First-principles data

r2SCAN meta-GGA predicts that IrCo4 (C2/m) (remark: doubtful: it includes the strain energy of another functional's geometry) has a heat of formation of 0.04 eV atom⁻¹.
PET-OMAD-S (machine-learned potential) gives A15 Nb3Te a volume per atom of 17.9 Å^3/atom.